crystal & symmetry & method & ΔH$_{f}$ [eV per atom] \\
\hline
CaBi$_{2}$IBr$_{3}$ & #11 & r2SCAN+rVV10 & -1.21 \\
Cs2NiPdF6 & I4/mmm & r2SCAN+U & -2.34 \\
fluorosilane (SiH$_{3}$F) & #36 & r2SCAN & -0.81 \\
U$_{5}$P$_{2}$S$_{3}$ & #166 & r2SCAN & -1.61 \\